DFT results

D019 Mg3Y in P6_3/mmc | hybrid DFT (HSE06) | average volume per atom: 25.2 Å³/atom